Computed values

Calculations on an O atom (neighbours Ga at 1.84 Å (which has 4 O), Zn at 1.94 Å (4 O), In at 2.06 Å (5 O); 2.64 Å from the defect) at an O vacancy holding one H (charge +1; as H on metal; the missing O was bonded to 1 In and 3 Zn; nearest metals Zn at 1.9 Å, Zn at 1.9 Å, Zn at 2.3 Å, In at 2.4 Å and Ga at 3.6 Å) in a-InGaZnO4 cooled at a rate of 270 × 10¹² K/s with LAK on r²SCAN geometries (remark: such values missed their lab check; a learned potential made the glass) yield a NQCC C_Q for ¹⁷O of 6.14 MHz and a quadrupole asymmetry parameter η of 0.43.